First-principles data

Task: estimate the DFT (r2SCAN) result for Sn3Pb5S2Se4Te2 (space group I4/mmm) (remark: doubtful: the cell and its end members may not have kept one structure).
Answer: energy relative to the composition-weighted average of Sn₄SSe₂Te and Pb₄SSe₂Te in their P4/mmm forms 9.336 meV/atom

Task: estimate the DFT (PBEsol) result for PbSn₃SSe₂Te (space group I4/mmm) (remark: doubtful: the cell and its end members may not have kept one structure).
Answer: energy relative to the composition-weighted average of Sn₄SSe₂Te and Pb₄SSe₂Te in their P4/mmm forms 1.603 meV/atom